Calculated properties

Ni3N [P6322]; PBEsol+DMFT; long-time d-shell moment in the paramagnet (maximum over sites): 0.100 Bohr magnetons; instantaneous d-shell moment (maximum over sites): 1.073 Bohr magnetons; quasiparticle mass enhancement factor m*/mb: 1.544
Z phase (TaCrN); PBEsol+DMFT; long-time d-shell moment in the paramagnet (maximum over sites): 0.127 Bohr magnetons; instantaneous d-shell moment (maximum over sites): 1.873 Bohr magnetons; quasiparticle mass enhancement factor m*/mb: 1.193
SrNi [P6_3/mmc, #194]; PBEsol+DMFT; long-time d-shell moment in the paramagnet (maximum over sites): 0.149 Bohr magnetons; instantaneous d-shell moment (maximum over sites): 0.898 Bohr magnetons; quasiparticle mass enhancement factor m*/mb: 1.452
AgNi7 [P4/mmm], on the lattice of AgCu7; PBEsol+DMFT; long-time d-shell moment in the paramagnet (maximum over sites): 0.445 Bohr magnetons; instantaneous d-shell moment (maximum over sites): 1.049 Bohr magnetons; quasiparticle mass enhancement factor m*/mb: 2.741
Mn [Fm-3m, #225]; PBEsol+DMFT; long-time d-shell moment in the paramagnet (maximum over sites): 0.591 Bohr magnetons; instantaneous d-shell moment (maximum over sites): 2.115 Bohr magnetons; quasiparticle mass enhancement factor m*/mb: 1.774
Hf2ZrTa3Mn6 [Cmmm]; PBEsol+DMFT; long-time d-shell moment in the paramagnet (maximum over sites): 0.312 Bohr magnetons; instantaneous d-shell moment (maximum over sites): 1.859 Bohr magnetons; quasiparticle mass enhancement factor m*/mb: 1.359
CaCu2O3 [Cmmm, #65]; PBEsol+DMFT; long-time d-shell moment in the paramagnet (maximum over sites): 0.787 Bohr magnetons; instantaneous d-shell moment (maximum over sites): 0.917 Bohr magnetons
LiScNiSi [F-43m], +1.2% biaxial strain in the (001) plane; PBEsol+DMFT; long-time d-shell moment in the paramagnet (maximum over sites): 0.014 Bohr magnetons; instantaneous d-shell moment (maximum over sites): 0.998 Bohr magnetons
MoTe2 [P-6m2, #187]; PBEsol+DMFT; long-time d-shell moment in the paramagnet (maximum over sites): 0.054 Bohr magnetons; instantaneous d-shell moment (maximum over sites): 1.784 Bohr magnetons
GdTi2Mn3 [P4/mmm]; PBEsol+DMFT (remark: not the ground state); long-time d-shell moment in the paramagnet (maximum over sites): 1.316 Bohr magnetons; instantaneous d-shell moment (maximum over sites): 2.338 Bohr magnetons; quasiparticle mass enhancement factor m*/mb: 2.167
CaAlNi4 [F-43m, #216], at the lattice parameters of CaMgNi4; PBEsol+DMFT; long-time d-shell moment in the paramagnet (maximum over sites): 0.137 Bohr magnetons; instantaneous d-shell moment (maximum over sites): 0.993 Bohr magnetons; quasiparticle mass enhancement factor m*/mb: 1.691
Cr5Mn [Cmmm, #65]; PBEsol+DMFT; long-time d-shell moment in the paramagnet (maximum over sites): 1.545 Bohr magnetons; instantaneous d-shell moment (maximum over sites): 2.556 Bohr magnetons; quasiparticle mass enhancement factor m*/mb: 1.945
MoWGe4 [Cmmm, #65]; PBEsol+DMFT; long-time d-shell moment in the paramagnet (maximum over sites): 0.000 Bohr magnetons; instantaneous d-shell moment (maximum over sites): 1.708 Bohr magnetons; quasiparticle mass enhancement factor m*/mb: 1.040
TaNiCo2Cu2 [Imm2, #44]; PBEsol+DMFT; long-time d-shell moment in the paramagnet (maximum over sites): 0.426 Bohr magnetons; instantaneous d-shell moment (maximum over sites): 1.478 Bohr magnetons; quasiparticle mass enhancement factor m*/mb: 1.664
infinite-layer SrCuO2 [P4/mmm, #123]; PBEsol+DMFT; long-time d-shell moment in the paramagnet (maximum over sites): 0.161 Bohr magnetons; instantaneous d-shell moment (maximum over sites): 0.749 Bohr magnetons; quasiparticle mass enhancement factor m*/mb: 1.581
NbGa [Cmcm, #63]; PBEsol+DMFT; long-time d-shell moment in the paramagnet (maximum over sites): 0.077 Bohr magnetons; instantaneous d-shell moment (maximum over sites): 1.735 Bohr magnetons; quasiparticle mass enhancement factor m*/mb: 1.111
Nb2PtAl3 [Cmmm], -1% biaxial strain in the (001) plane; PBEsol+DMFT; long-time d-shell moment in the paramagnet (maximum over sites): 0.058 Bohr magnetons; instantaneous d-shell moment (maximum over sites): 1.725 Bohr magnetons; quasiparticle mass enhancement factor m*/mb: 1.086
Fe5SiAs [P4/mmm, #123]; PBEsol+DMFT; long-time d-shell moment in the paramagnet (maximum over sites): 2.004 Bohr magnetons; instantaneous d-shell moment (maximum over sites): 2.389 Bohr magnetons
GeCu2O4 [C2/c], +2.4% uniaxial strain along [100]; PBEsol+DMFT; long-time d-shell moment in the paramagnet (maximum over sites): 0.869 Bohr magnetons; instantaneous d-shell moment (maximum over sites): 0.945 Bohr magnetons
YCoC2 [Amm2, #38]; PBEsol+DMFT; long-time d-shell moment in the paramagnet (maximum over sites): 0.147 Bohr magnetons; instantaneous d-shell moment (maximum over sites): 1.426 Bohr magnetons; quasiparticle mass enhancement factor m*/mb: 1.266
Ti3RuCN3 [Pmm2, #25]; PBEsol+DMFT; long-time d-shell moment in the paramagnet (maximum over sites): 0.054 Bohr magnetons; instantaneous d-shell moment (maximum over sites): 1.423 Bohr magnetons; quasiparticle mass enhancement factor m*/mb: 1.138
SrCo2Ge2 [I4/mmm], on the lattice of SrRu2Ge2; PBEsol+DMFT; long-time d-shell moment in the paramagnet (maximum over sites): 0.400 Bohr magnetons; instantaneous d-shell moment (maximum over sites): 1.434 Bohr magnetons; quasiparticle mass enhancement factor m*/mb: 1.654
In2NbVO8 [P2, #3]; PBEsol+DMFT; long-time d-shell moment in the paramagnet (maximum over sites): 0.054 Bohr magnetons; instantaneous d-shell moment (maximum over sites): 1.455 Bohr magnetons
infinite-layer LaNiO2, biaxial ε∥ = -3%, (100) plane; PBEsol+DMFT; long-time d-shell moment in the paramagnet (maximum over sites): 0.734 Bohr magnetons; instantaneous d-shell moment (maximum over sites): 1.079 Bohr magnetons
Nb [Fd-3m, #227]; PBEsol+DMFT; long-time d-shell moment in the paramagnet (maximum over sites): 0.119 Bohr magnetons; instantaneous d-shell moment (maximum over sites): 1.770 Bohr magnetons; quasiparticle mass enhancement factor m*/mb: 1.108
MnGa2S2Se2 [P1]; PBEsol+DMFT; long-time d-shell moment in the paramagnet (maximum over sites): 4.798 Bohr magnetons; instantaneous d-shell moment (maximum over sites): 4.819 Bohr magnetons
TiRu2RhAl2 [Cmmm, #65]; PBEsol+DMFT; long-time d-shell moment in the paramagnet (maximum over sites): 0.066 Bohr magnetons; instantaneous d-shell moment (maximum over sites): 1.524 Bohr magnetons; quasiparticle mass enhancement factor m*/mb: 1.110
ScRhCoCd [Imm2, #44]; PBEsol+DMFT; long-time d-shell moment in the paramagnet (maximum over sites): 0.499 Bohr magnetons; instantaneous d-shell moment (maximum over sites): 1.450 Bohr magnetons; quasiparticle mass enhancement factor m*/mb: 1.623
Pd5Sn [R32, #155]; PBEsol+DMFT; long-time d-shell moment in the paramagnet (maximum over sites): 0.025 Bohr magnetons; instantaneous d-shell moment (maximum over sites): 0.668 Bohr magnetons; quasiparticle mass enhancement factor m*/mb: 1.063
Sr2YScNi4Zn2 [C222, #21]; PBEsol+DMFT; long-time d-shell moment in the paramagnet (maximum over sites): 0.038 Bohr magnetons; instantaneous d-shell moment (maximum over sites): 0.936 Bohr magnetons; quasiparticle mass enhancement factor m*/mb: 1.115
LaRhCo2 [R-3m]; PBEsol+DMFT; long-time d-shell moment in the paramagnet (maximum over sites): 0.836 Bohr magnetons; instantaneous d-shell moment (maximum over sites): 1.625 Bohr magnetons; quasiparticle mass enhancement factor m*/mb: 2.288
Ta2Co [I4/mcm, #140], biaxial ε∥ = +2%, (110) plane; PBEsol+DMFT; long-time d-shell moment in the paramagnet (maximum over sites): 0.080 Bohr magnetons; instantaneous d-shell moment (maximum over sites): 1.438 Bohr magnetons; quasiparticle mass enhancement factor m*/mb: 1.078